Compound  Space group  Theory  Cell volume per atom [Å³/atom]
hexagonal Ta$_5$Zn  P$\bar{6}$2m  optB86b-vdW  17.7
cubic PtRu$_3$  Pm$\bar{3}$m  r2SCAN meta-GGA  14.0